Calculated properties

PBEsol predicts that HfOSe in P4/nmm (-2.25% biaxial strain in the (110) plane, other dimensions held) has a strain energy of 19.36 meV atom⁻¹ and a ⟨σ_∥⟩ (tension positive) of -10.09 GPa.
SevenNet-0 (machine-learned potential) gives rhombohedral HfTi₂Cr₂N₅ (hafnium titanium chromium nitride) in R3m (biaxially strained by -3.6% in the (101̄0) plane, cell otherwise fixed) a strain energy of 34.03 meV atom⁻¹ and a ⟨σ_∥⟩ (tension positive) of -17.47 GPa.
PBEsol gives phi-AgIn₂ (uniaxial strain ∥ [001]: +0.75%) (remark: doubtful: the k-mesh, or the interpolation on it, may be too coarse) a strain energy of 0.004 meV atom⁻¹ and a uniaxial normal stress (compression negative) of 0.496 GPa.
PET-MAD-S 1.6 (machine-learned potential) predicts that monoclinic intermetallic Y₄CoNi₃Sn₂ in Cm (-1% biaxial strain parallel to (010)) has a strain energy of 1.414 meV atom⁻¹ and a ⟨σ_∥⟩ (tension positive) of -1.090 GPa.